formula  space group  system  functional  remark  result
gaseous PtBr2  -  name: platinum dibromide  ωB97M-V without VV10//ωB97X-D3(BJ)  not checked against measurements  isotropic static electronic polarizability 13.5 Å³
the gas-phase reaction Cu(nacnac)(CO) → Cu(nacnac) + CO  -  nacnac: N,N'-dimethyl-2,4-pentanediiminato  a collision-limit estimate on ωB97M(2)//PBE0-D3(BJ)  not checked against measurements  upper-limit estimate of log10(k∞ / s⁻¹) at T = 200 °C 1.0; upper-limit estimate of log10(k∞ / s⁻¹) at T = 300 °C 4.0; upper-limit estimate of log10(k∞ / s⁻¹) at T = 400 °C 6.0
a-GaZnO (Ga:Zn = 2:1)  -  O vacancy holding two H (charge +1; as two H on metals; the missing O was bonded to 2 Ga and 1 Zn; nearest metals Zn at 1.8 Å, Ga at 1.9 Å, Ga at 2.2 Å, Ga at 3.0 Å and Ga at 3.3 Å)  LAK on r2SCAN geometries  not checked against measurements; a learned potential made the glass; the structure isn't a minimum in HSE06; this form is never the stable one in HSE06  root-mean-square width of the entire electron spin resonance spectrum arising from indium, gallium and hydrogen hyperfine interactions 15.2 mT; standard deviation of the full EPR spectrum due to In, Ga and H hyperfine splittings excluding the largest-contributing nucleus 9.0 mT; PR_spin (fraction of cell, ≈170 atoms) 0.051
isolated Ga atom on defective free-standing ML GaSe (one V_Se, upper face)  -  -  HSE06+rVV10 on r2SCAN+rVV10 geometries  the same calculation in r2SCAN+rVV10 missed its lab check; may not be converged  adsorption energy at the most stable site, relative to the isolated atom (positive = bound) 2.56 eV; energy at the top of the pass-through barrier, relative to the atom far from the sheet 0.36 eV; energy of the most strongly bound site measured from the adatom state on the pristine sheet -1.75 eV; transition-state energy for passing through the sheet, relative to an adatom on the pristine sheet 1.17 eV
HF-modified α-MoO3(010) (7.0 molecules/nm² adsorbed on the bare surface)  -  1.29 nm² cell  r2SCAN+rVV10  a rebuilt layer, which a real surface needn't reach; the slab may be too thin  Ev of the slab's upper half relative to E_vac -8.55 eV; CBM of the slab's upper half vs. vacuum -5.93 eV
silicon  Fd-3m, no. 227  in tension along [110], other stresses relaxed  r2SCAN  -  true stress at 1% tensile strain 1.71 GPa; true stress at 2.5% tensile strain 4.14 GPa; true stress at 5% tensile strain 7.85 GPa; true stress at 7.5% tensile strain 11.1 GPa; true stress at 10% tensile strain 13.9 GPa; true stress at 12.5% tensile strain 16.2 GPa
gaseous GaMe2I  -  name: iododimethylgallium  CCSD(T)//ωB97X-D3(BJ)  -  vertical ionisation energy (VIE) 9.15 eV
amorphous InGaZnO4 of low density (4.75 g/cm³)  -  Zn atom (bonded to 4 O; 2.13 Å from the defect) at an O vacancy holding one H (charge -1; as H on metal; the missing O was bonded to 1 Ga and 3 Zn; nearest metals Ga at 1.7 Å, Zn at 1.8 Å, Zn at 2.1 Å, Ga at 3.7 Å and In at 3.7 Å)  LAK on r2SCAN geometries  such values missed their lab check; a learned potential made the glass; it may ionize in a larger cell; metals trap two of the electrons, and in HSE06 such forms are almost never as stable as charge +1  ⁶⁷Zn NQCC (C_Q) 23.7 MHz